crystal & symmetry & functional & remark & result \\
\hline
ordered Ge₁.₅Si₁.₅N₄ & No. 5 & DFT-PBEsol & doubtful & harmonic mean of the directional hole effective masses 1.400 m_e \\
ordered Cd₀.₅Zn₀.₅Se & No. 156 & rev-vdW-DF2 & - & formation energy -0.60 eV/atom \\